Simulation summary

Formula; Symmetry; Theory; Remark; Result
rhombohedral H₃SeBr; R3m, no. 160; PBEsol+D3; doubtful: it relaxed to a cell whose proportions differ from the given one's by over 8%; "shear modulus (Hill average) 10.33 GPa; Young's modulus (Hill average) 27.15 GPa; elastic constant C11 57.12 GPa; elastic constant C12 19.84 GPa; elastic constant C13 17.59 GPa; elastic constant C33 21.90 GPa"
Cs3AgO; P63/mmc; DFT (r2SCAN); -; "shear modulus (Hill average) 4.09 GPa; Young's modulus (Hill average) 10.42 GPa; elastic constant C11 14.35 GPa; elastic constant C12 4.38 GPa; elastic constant C13 1.80 GPa; elastic constant C33 25.99 GPa"
cubic Ti₄Au₄AlTl₃; P-43m, no. 215; PET-OMat-S+D3(BJ) (machine-learned potential); -; "shear modulus (Hill average) 41.93 GPa; Young's modulus (Hill average) 111.6 GPa; highest zone-centre vibration of the computed cell 306.1 cm⁻¹; energy of mixing from TiAuAl and TiAuTl in the F-43m structure -7.555 meV/atom; Poisson's ratio (Hill average) 0.331; longitudinal speed of sound in a polycrystal 3.881 km/s"
Zr2Ti2CuAg; P4mm; PET-OMat-S (machine-learned potential); -; "shear modulus (Hill average) 34.15 GPa; Young's modulus (Hill average) 92.08 GPa; energy of mixing from ZrTiAg and ZrTiCu in the P4/nmm structure 5.961 meV/atom; Poisson's ratio (Hill average) 0.348; longitudinal speed of sound in a polycrystal 4.661 km/s; transverse speed of sound in a polycrystal 2.249 km/s"
monoclinic Ga₃Al₅PAs₇; Pm, no. 6; GFN1-xTB (tight binding); -; "shear modulus (Hill average) 30.13 GPa; Young's modulus (Hill average) 78.07 GPa; Poisson's ratio (Hill average) 0.295; Vickers hardness (empirical estimate) 4.550 GPa"
monoclinic Ca₂Pt₂In₃Sn; Cm, no. 8; PET-OMAD-S (machine-learned potential); -; "shear modulus (Hill average) 34.06 GPa; Young's modulus (Hill average) 88.41 GPa; Poisson's ratio (Hill average) 0.298"
tetragonal CsCdAs; P4/nmm, no. 129; DFT (r2SCAN); -; "shear modulus (Hill average) 13.91 GPa; Young's modulus (Hill average) 34.35 GPa; elastic constant C11 53.86 GPa; elastic constant C12 11.08 GPa; elastic constant C13 12.39 GPa; elastic constant C33 25.76 GPa"
tetragonal Au₄Ag₄Sn; I4/mmm, no. 139; PET-OMat-S (machine-learned potential); -; "shear modulus (Hill average) 14.88 GPa; Young's modulus (Hill average) 42.45 GPa; elastic constant C11 112.2 GPa; elastic constant C12 80.90 GPa; elastic constant C13 94.06 GPa; elastic constant C33 106.7 GPa"
monoclinic W₂S₃Te; C2/m, no. 12; PET-OMAD-S+D3(BJ) (machine-learned potential); -; "shear modulus (Hill average) 38.38 GPa; Young's modulus (Hill average) 98.43 GPa; Poisson's ratio (Hill average) 0.282"
orthorhombic Ti₂TaWCo₈Ni₄; Fmm2, no. 42; PET-OMat-S (machine-learned potential); -; "shear modulus (Hill average) 115.6 GPa; Young's modulus (Hill average) 293.6 GPa; highest zone-centre vibration of the computed cell 284.5 cm⁻¹; energy of mixing from TiTaCo4Ni2 and TiWCo4Ni2 in the Pmm2 structure -1.529 meV/atom; Poisson's ratio (Hill average) 0.270; longitudinal speed of sound in a polycrystal 5.952 km/s"
tetragonal antiperovskite Cr₃NAs; -; PET-OMat-S (machine-learned potential); -; "shear modulus (Hill average) 83.18 GPa; Young's modulus (Hill average) 217.0 GPa; elastic constant C11 329.7 GPa; elastic constant C12 111.2 GPa; elastic constant C13 118.5 GPa; elastic constant C33 308.7 GPa"
monoclinic Cu₂Hg₄Al₂Te₃Se₅; Pm, no. 6; PET-OMat-S (machine-learned potential); -; "shear modulus (Hill average) 17.46 GPa; Young's modulus (Hill average) 46.42 GPa; highest zone-centre vibration of the computed cell 318.3 cm⁻¹; energy of mixing from CuHg2AlTe4 and CuHg2AlSe4 in the Pmn21 structure 17.89 meV/atom; Poisson's ratio (Hill average) 0.330; longitudinal speed of sound in a polycrystal 3.263 km/s"